Calculated properties

- La3BiS6 (R-3): r2SCAN+rVV10 bulk modulus K 62 GPa